Simulation summary

tetragonal FeCo₂Ni (I-4m2), +1.6% biaxial strain parallel to (001) / r²SCAN / DOS within ~0.2 eV of EF 0.699 states/eV per atom / Fermi-surface average of vF 3.937 10⁵ m/s / near-EF spin polarization -62.01 % / maximum local spin moment 2.969 μB / mL (most magnetic element) 0.053 μB / strain energy per atom 1.790 meV per atom